{"formula": "zinc-blende InAs", "case": "Mg_i center, q = +2", "xc": "HSE06 hybrid DFT", "diagonal element of the isotropic on-site force-constant matrix of Mg [eV/Å²]": 5.2}